[PET-OMat-S (machine-learned potential)] YZr4O9 [P1]: min. optical phonon freq. at Γ (imag. as negative) = 96.38 cm⁻¹
[r2SCAN] NaLi2BrI2 [I4/mmm], at 3 GPa: ε(0) = 10.0
[MACE-MPA-0 (machine-learned potential)] Ti3Pd5 [P4/mmm], +1.5% biaxial strain in the (001) plane: E(ε) − E(0) = 4.853 meV per atom, average in-plane stress (tensile positive) = 3.260 GPa
[MN12-SX] InGa6P5As2 [R3m]: calculated band gap = 1.11 eV
[r2SCAN] GaAl3As2Sb2 [P3m1], +2.25% shear strain between [0001] and [11-20] (remark: doubtful: the gap is so narrow that the bands may be crossed or inverted): calculated band gap = 0.10 eV
[SevenNet-l3i5 (machine-learned potential)] CaAl2Te4 [P4/nbm]: atomic volume = 32.2 Å³/atom
[HSE06] Mg2CuGaTe4 [I-42m]: calculated band gap = 1.88 eV
[LDA] Cs3La3TeS5 [Cm] (remark: doubtful): effective mass of electrons = 0.75 m0
[PBEsol] HgP2 [Pna21], +0.75% uniaxial strain along [001] (remark: without LO-TO splitting): highest optical phonon frequency at Γ = 456 cm⁻¹
[r2SCAN+rVV10] CoFBr [P21/m]: calculated band gap = 1.33 eV
[rVV10] Ga2Se2Te [R-3m], +1% biaxial strain in the (0001) plane, other dimensions held: DOS within ~0.2 eV of E_F = 0.340 states/eV per atom, E(ε) − E(0) = 2.002 meV per atom, average in-plane stress (tensile positive) = 1.241 GPa
[vdW-DF-C09] Y2AuZnSi2 [P-6m2]: min. optical phonon freq. at Γ (imag. as negative) = 54.99 cm⁻¹
[r2SCAN] BeAgAuGeS4 [I-4]: min. optical phonon freq. at Γ (imag. as negative) = -48.45 cm⁻¹
[SOGGA] kesterite Ag2ZnSnTe4, +2.25% biaxial strain in the (001) plane, other dimensions held (remark: without LO-TO splitting): highest optical phonon frequency at Γ = 169 cm⁻¹
[PET-OMat-S (machine-learned potential)] Nb3VMo4 [P4/mmm]: min. optical phonon freq. at Γ (imag. as negative) = 51.57 cm⁻¹
[SevenNet-l3i5+D3(BJ) (machine-learned potential)] BaGeAs2O8 [C2/m], +1% biaxial strain in the (001) plane, other dimensions held (remark: without LO-TO splitting): highest optical phonon frequency at Γ = 875 cm⁻¹